Calculated properties

compound & space group & case & method & remark & result & experiment \\
\hline
Rh$_{2}$Ni$_{3}$ & - & (0001) surface slab, t$_{film}$ ≈ 10 Å, surface ∥ parent {111}_cubic, outermost Ni → Cu & PBEsol+SOC & - & vacuum work function 5.07 eV & - \\
La$_{2}$Pd$_{3}$AuP$_{4}$ & C222 & Te$_{\mathrm{P}}$ center (site 2 of 3), 1 out of 12 & DFT (PBEsol) & - & substitution energy E$_{sub}$ 1.41 eV & - \\
In4NP3 & Pmm2 & - & HSE06 hybrid DFT & - & computed widest band gap in the vicinity of the Fermi level 0.224 eV; computed highest occupied to lowest unoccupied eigenvalue gap 0.224 eV & - \\
CdLaPd$_{2}$ & R$\bar{3}$m & - & MACE-MPA-0 (machine-learned potential) & - & cell volume per atom 22.7 Å³ per atom & - \\
Ni3In & P63/mmc & Nb substituting for In, 1 in 6 & HSE06 hybrid DFT & - & density of electronic states g(E) within roughly 0.4 eV on either side of the Fermi level 0.388 states/eV per atom; highest spin moment of any atom 0.700 μ_B & - \\
ScAgCuIn & F$\bar{4}$3m & - & DFT (PBEsol) & - & computed band gap 0.00 eV & - \\
Ni$_{8}$Cu & I4/mmm & - & SevenNet-l3i5 (machine-learned potential) & - & Voigt–Reuss–Hill shear modulus 80.48 GPa; aggregate Young's modulus Y (VRH) 213.1 GPa; c$_{11}$ 334.3 GPa; c$_{12}$ 97.36 GPa; c$_{13}$ 172.2 GPa; c$_{33}$ 264.6 GPa & - \\
YScO2 & R-3m & - & MACE-MPA-0 (machine-learned potential) & - & formation energy per atom -2.98 eV atom⁻¹ & - \\
Ti4Co5Cu & P4/mmm & (110) surface, 8.4 Å film & HSEsol & - & density of electronic states g(E) within roughly 0.2 eV on either side of the Fermi level 0.365 states/eV per atom & - \\
B-Ta2O5 & C2/c & Ir substituting for Ta, 1 in 8 & DSH & - & computed widest band gap in the vicinity of the Fermi level 2.788 eV; computed highest occupied to lowest unoccupied eigenvalue gap 2.788 eV; cell spin magnetic moment 2 μ_B & undoped Ta2O5 (phase not stated): band gap 4.2 eV (300 K) \\
ZrMoO$_{4}$ & I4$_{1}$/amd & vanadium replacing zirconium, 1 out of 4 & HSE06 hybrid DFT & doubtful: the run may have ended in a false, metastable or unconverged electronic or spin state & computed widest band gap in the vicinity of the Fermi level 1.776 eV; computed highest occupied to lowest unoccupied eigenvalue gap 0.000 eV; highest spin moment of any atom 1.768 μ_B & - \\
Cs2AgCl7 & I4/mmm & (010) surface, 3.8 Å film & PET-OMat-S (machine-learned potential) & - & surface energy 0.08 J/m^2 & - \\
TiNi5Cu2 & I4/mmm & (100) surface, 7.2 Å film & r²SCAN+rVV10 & - & density of electronic states g(E) within roughly 0.2 eV on either side of the Fermi level 0.730 states/eV per atom & - \\
Cd2SSe & P3m1 & (11-20) surface, 6.3 Å film & DFT-LDA & - & electron affinity χ 4.30 eV & - \\
CdSnZnO$_{3}$ & P2$_{1}$/m & Cu$_{\mathrm{Zn}}$ center, 1 out of 4 & PBEsol+SOC & - & cell spin magnetic moment 0.997 μ_B; highest spin moment of any atom 0.529 μ_B; largest single-atom μ$_{orb}$ (magnitude) 0.031 μ_B & - \\
Sr$_{6}$RhPt & P$\bar{3}$1c & neutral V$_{\mathrm{Rh}}$ center, 32-atom supercell, referenced to the pure elements & DFT (PBEsol) & - & E$_{f}$ 0.41 eV & - \\